Simulation summary

At the HSE06 hybrid DFT level, a (10-10)-oriented surface of Al4Fe3Mn2 [P-3m1, trigonal] (7.1-Å-thick slab) shows an electronic density of states near the Fermi level (within about 0.2 eV) of 0.330 states/eV per atom, a spin polarization near the Fermi level of 6.29 % and a maximum atom-resolved spin moment of 4.030 μB.
At the r2SCAN meta-GGA level, a (10-10)-oriented surface of Au2MoPd2 [P-3m1, trigonal] (4.8-Å-thick slab) shows an electronic density of states near the Fermi level (within about 0.2 eV) of 0.537 states/eV per atom.
At the r2SCAN meta-GGA level, a (110)-oriented surface of FePdPt4 [P4/mmm, tetragonal] (5.8-Å-thick slab) shows an electronic density of states near the Fermi level (within about 0.2 eV) of 1.086 states/eV per atom, a spin polarization near the Fermi level of -18.02 % and a maximum atom-resolved spin moment of 3.548 μB.
According to HSE06 hybrid DFT, a (11-20)-oriented surface of AlCTa2 MAX phase [P63/mmc, hexagonal] (6.1-Å-thick slab) (remark: doubtful) has an electronic density of states near the Fermi level (within about 0.2 eV) of 0.328 states/eV per atom.
According to r2SCAN meta-GGA, a (100) slab of Hf4Se (approx. thickness 8 Å, Ti instead of the outermost Hf) has an electronic density of states near the Fermi level (within about 0.2 eV) of 0.812 states/eV per atom and a spin polarization near the Fermi level of 0.99 %.
At the optB88-vdW level, a (100)-oriented surface of Ge2LaMgRh [I-4m2, tetragonal] (12.5-Å-thick slab) shows an electronic density of states near the Fermi level (within about 0.2 eV) of 0.576 states/eV per atom.
According to DFT-LDA, CuIn2La [Cmcm, orthorhombic] has an electronic density of states near the Fermi level (within about 0.2 eV) of 0.493 states/eV per atom.
At the MS-PBEl level, a (11-20)-oriented surface of Al2Si2Yb [P-3m1, trigonal] (16.5-Å-thick slab) (remark: doubtful) shows an electronic density of states near the Fermi level (within about 0.2 eV) of 0.059 states/eV per atom.
At the r2SCAN+SOC level, the (001) surface of Ti3TaMo8 [Immm] (9.5 Å film) shows an electronic density of states near the Fermi level (within about 0.2 eV) of 0.948 states/eV per atom.
At the vdW-DF-cx level, a (001) film of NiCu (about 8 Å thick ({10-11} on the underlying hexagonal axes), with Co for the outermost Cu) shows an electronic density of states near the Fermi level (within about 0.2 eV) of 1.467 states/eV per atom, a spin polarization near the Fermi level of -76.86 % and a maximum atom-resolved spin moment of 1.791 μB.
At the HISS+SOC level, a (110) slab of PPtRu (approx. thickness 8 Å, Ir instead of the outermost Pt) shows an electronic density of states near the Fermi level (within about 0.2 eV) of 0.367 states/eV per atom.
At the r2SCAN meta-GGA level, a (001)-oriented surface of Hf4S [P2/c, monoclinic] (8.6-Å-thick slab) shows an electronic density of states near the Fermi level (within about 0.2 eV) of 1.132 states/eV per atom.
At the r2SCAN meta-GGA level, a (110)-oriented surface of AlFe2 [I4/mmm, tetragonal] (10.1-Å-thick slab) shows an electronic density of states near the Fermi level (within about 0.2 eV) of 0.589 states/eV per atom, a spin polarization near the Fermi level of -31.19 % and a maximum atom-resolved spin moment of 2.795 μB.
According to r2SCAN meta-GGA, Cu2MoTi3 [P4/mmm, tetragonal] has an electronic density of states near the Fermi level (within about 0.2 eV) of 1.149 states/eV per atom.
According to HSE12, a (101) film of PtIn2 (about 11 Å thick, with Ga for the outermost In) (remark: doubtful) has an electronic density of states near the Fermi level (within about 0.2 eV) of 0.358 states/eV per atom.
At the DFT (PBEsol) level, a (11-20) film of Ti6GaN (about 12 Å thick (on the ordered crystal's own axes), with Sn for the outermost Ti) shows an electronic density of states near the Fermi level (within about 0.2 eV) of 0.962 states/eV per atom, a spin polarization near the Fermi level of 4.37 % and a maximum atom-resolved spin moment of 0.399 μB.